Sc<sub>5</sub>SiTe<sub>4</sub> (R-3m, no. 166) | r2SCAN+rVV10 | net moment 0.00 μB per atom
Bi<sub>2</sub>Pr<sub>4</sub>Sn (I-42d, no. 122), gap: HSE06, wavelength: 193, period: 100, width: 30, height: 150 | Meep, on r2SCAN+rVV10 | wire-grid extinction ratio at 193 nm 14.0 dB | wire-grid transmittance at 193 nm 30 %